{"compound": "low-density a-InGaZnO4 (ρ = 4.75 g/cm³)", "system": "O atom (bonded to 1 In, 1 Ga and 1 Zn at 1.85 to 2.04 Å), melt-quench model no. 6, without defects", "method": "HSE06 on r2SCAN geometries", "remark": "such values missed their lab check; a learned potential made the glass", "C_Q(¹⁷O) [MHz]": 5.52}